Simulation summary

| compound | symmetry | case | method | result | lab value |
|---|---|---|---|---|---|
| GeSiO4 | I-4 | - | LAK | formation energy -2.4 eV per atom | - |
| NaCdSi | P4/nmm | - | GGA-PBEsol | ρλ figure of merit for c-axis transport 42.68 10⁻¹⁶ Ω m² | - |
| CdZnS2 | P-4m2 | on the lattice of CdZnSe2 | GGA-PBEsol | average nearest-neighbour interatomic distance 2.499 angstrom; average of the 4 shortest interatomic distances from the S site 2.540 angstrom | - |
| δ-TiN | - | +2.4% [001] uniaxial strain | GGA-PBEsol | density of states N(E) averaged over approximately E_F ± 0.2 eV 0.411 states/eV per atom; mean carrier speed at the Fermi energy 7.180 10⁵ m/s; unscreened plasma energy averaged over polarisation directions 7.824 eV; intraband plasma energy for polarisation parallel to the basal plane 7.902 eV; c-axis Drude plasma frequency 7.665 eV; direction-averaged ρλ 5.967 10⁻¹⁶ Ω m² | unstrained TiN (Fm-3m): plasma energy 7 eV |